* CuAsO4 (C2/c), neutral copper antisite on the arsenic site, 36-atom cell: r2SCAN net magnetic moment of the simulation cell (spin only) 4 μ_B, maximum site-projected spin moment 0.997 μ_B
* zinc aluminate spinel (Fd-3m), palladium at the aluminum position, 1 in 8: PBEsol net magnetic moment of the simulation cell (spin only) 1 μ_B, maximum site-projected spin moment 0.524 μ_B
* cubic BZO (Pm-3m), chromium at the zirconium position, 25% Cr: PBEsol net magnetic moment of the simulation cell (spin only) 2 μ_B, maximum site-projected spin moment 1.734 μ_B
* CrPtPd6 (P4/mmm), neutral palladium vacancy (site 2 of 2), 32-atom cell: PBEsol (remark: doubtful) net magnetic moment of the simulation cell (spin only) 8.038 μ_B
* RbSbS2 (P-1), As substituting for S (site 4 of 4), 1 in 16: PBEsol net magnetic moment of the simulation cell (spin only) 1 μ_B
* alpha-cobalt(II) dicyanamide, aluminum at the cobalt position, 1 in 4: r2SCAN (remark: doubtful: the cells may be in different spin or electronic states, so their differences needn't come from the stated change) net magnetic moment of the simulation cell (spin only) 4 μ_B, maximum site-projected spin moment 1.358 μ_B
* CaAsN (P21/m), neutral arsenic vacancy, 48-atom cell: PBEsol+SOC (remark: doubtful: the moment doesn't fit the electron count, so bands are partly filled on this k-mesh) net magnetic moment of the simulation cell (spin only) 0.675 μ_B, maximum site-projected spin moment 0.153 μ_B, magnitude of the largest atomic orbital magnetic moment 0.001 μ_B
* Mg3S2Se (Immm), arsenic at the sulfur position, 1 in 18: RS-DDH net magnetic moment of the simulation cell (spin only) 1 μ_B, maximum site-projected spin moment 0.404 μ_B
* Sn3Br2I4 (P-3m1), antimony at the tin position (next to 3 Br and 3 I), 1 in 12: TM (remark: doubtful: the moment doesn't fit the electron count, so bands are partly filled on this k-mesh) net magnetic moment of the simulation cell (spin only) 0.556 μ_B, maximum site-projected spin moment 0.156 μ_B
* ADP (H6PNO4) (I-42d), silicon at the nitrogen position, 1 in 4: r2SCAN net magnetic moment of the simulation cell (spin only) 1 μ_B, maximum site-projected spin moment 0.217 μ_B
* chalcopyrite AgGaSe2 (I-42d), Au substituting for Ga, 1 in 8: r2SCAN (remark: doubtful: the moment doesn't fit the electron count, so bands are partly filled on this k-mesh) net magnetic moment of the simulation cell (spin only) 0.586 μ_B, maximum site-projected spin moment 0.065 μ_B
* MgZn2WN4 (I-42m), Au substituting for Mg, 1 in 5: r2SCAN net magnetic moment of the simulation cell (spin only) 1 μ_B, maximum site-projected spin moment 0.307 μ_B
* Al4PAs3 (R3m), neutral Al vacancy (site 1 of 4), 32-atom cell: rSCAN (remark: doubtful) net magnetic moment of the simulation cell (spin only) 1.089 μ_B
* Y7RuO12 (P-1), far pair: AM05 net magnetic moment of the simulation cell (spin only) 2 μ_B, maximum site-projected spin moment 0.807 μ_B
* Cd4Zn4Se7Te (Pm), indium at the zinc position (site 4 of 4), 1 in 8: LDA (remark: doubtful) net magnetic moment of the simulation cell (spin only) 0.433 μ_B, maximum site-projected spin moment 0.117 μ_B
* α-quartz germanium oxide, nickel at the germanium position, 1 in 9: LDA net magnetic moment of the simulation cell (spin only) 4 μ_B, maximum site-projected spin moment 1.909 μ_B